Computed values

triclinic copper vanadium oxide CuV$_2$O$_6$ [P$\bar{1}$] / r2SCAN+U / theoretical density 3.92 g/cm³ / formation energy with respect to competing phases -6 meV per atom
MgRhSi [Pnma] / r2SCAN meta-GGA / theoretical density 5.62 g/cm³ / formation energy with respect to competing phases -67 meV per atom / cohesive energy per atom 4.69 eV/atom / DOS at E$_F$ 0.37 per eV per atom
hexagonal lutetium scandium nitride LuSc$_2$N [P6$_3$/mmc] / r2SCAN meta-GGA / theoretical density 6.12 g/cm³ / formation energy with respect to competing phases 78 meV per atom / cohesive energy per atom 5.31 eV/atom / DOS at E$_F$ 0.53 per eV per atom
monoclinic Ag2 Hg1 S1 Se3 Si1 [Cm] / r2SCAN+rVV10 / theoretical density 6.11 g/cm³ / formation energy with respect to competing phases 42 meV per atom / cohesive energy per atom 3.20 eV/atom
Cs4NaIn2TaS8 [P42/nmc] / r2SCAN+rVV10 / theoretical density 4.25 g/cm³ / formation energy with respect to competing phases 68 meV per atom / cohesive energy per atom 3.95 eV/atom
cubic lead palladium oxide Pb$_2$Pd$_2$O$_7$ [Fd$\bar{3}$m] / r2SCAN meta-GGA / theoretical density 8.94 g/cm³ / formation energy with respect to competing phases 12 meV per atom / cohesive energy per atom 3.83 eV/atom / DOS at E$_F$ 0.28 per eV per atom
orthorhombic actinium beryllium oxide Ac$_4$Be$_3$O$_9$ [Amm2] / r2SCAN meta-GGA / theoretical density 7.11 g/cm³ / cohesive energy per atom 6.47 eV/atom
Ti3GeO8 [P4122] / r2SCAN meta-GGA / theoretical density 4.27 g/cm³ / formation energy with respect to competing phases 32 meV per atom / cohesive energy per atom 6.31 eV/atom
LaAuSn [F-43m] / r2SCAN meta-GGA / theoretical density 8.93 g/cm³ / formation energy with respect to competing phases -77 meV per atom / cohesive energy per atom 4.49 eV/atom
monoclinic F1 O2 V1 [Cc] / r2SCAN+rVV10 / theoretical density 3.66 g/cm³ / formation energy with respect to competing phases 1 meV per atom / cohesive energy per atom 5.55 eV/atom
tetragonal yttrium iridium boride YIr$_4$B$_4$ [P4$_2$/n], non-spin-polarized / r2SCAN meta-GGA / theoretical density 13.07 g/cm³ / cohesive energy per atom 7.00 eV/atom / DOS at E$_F$ 0.241 per eV per atom
tetragonal yttrium bismuth oxide YBiO [P4/nmm] / r2SCAN+rVV10 / theoretical density 8.15 g/cm³ / formation energy with respect to competing phases 108 meV per atom / cohesive energy per atom 5.63 eV/atom / DOS at E$_F$ 0.16 per eV per atom
hexagonal iron tin antimonide Fe$_6$SnSb$_3$ [P6$_3$/m] / r2SCAN meta-GGA / theoretical density 7.59 g/cm³ / formation energy with respect to competing phases 192 meV per atom / cohesive energy per atom 3.70 eV/atom / DOS at E$_F$ 0.55 per eV per atom
cubic intermetallic YIrCuIn [F$\bar{4}$3m] / r2SCAN meta-GGA / theoretical density 10.41 g/cm³ / formation energy with respect to competing phases 172 meV per atom / cohesive energy per atom 4.81 eV/atom / DOS at E$_F$ 0.58 per eV per atom
V2O5 [P4/nmm] / r2SCAN+U+rVV10 / theoretical density 3.48 g/cm³ / formation energy with respect to competing phases 35 meV per atom; vs expt.: V2O5 (rhombic, Pmmn): density = 3.357 g/cm³ (291 K)
trigonal nickel palladium silicide NiPd$_2$Si$_6$ [P$\bar{3}$m1] / r2SCAN meta-GGA / theoretical density 5.41 g/cm³ / formation energy with respect to competing phases 153 meV per atom / cohesive energy per atom 4.73 eV/atom / DOS at E$_F$ 0.29 per eV per atom